DFT results

| compound | case | theory | remark | C_Q(¹⁷O) [MHz] |
|---|---|---|---|---|
| amorphous In-Ga-Zn oxide (In:Ga:Zn = 3:1:1) | O atom (bonded to 4 In and 1 Zn; 2.93 Å from the defect) at an O vacancy holding one H (charge +1; as H on metal; the missing O was bonded to 2 In and 2 Zn; nearest metals Zn at 1.8 Å, In at 2.2 Å, Zn at 2.6 Å, In at 3.1 Å and Ga at 3.1 Å) | HSE06 on r²SCAN geometries | such values missed their lab check; a learned potential made the glass | 2.55 |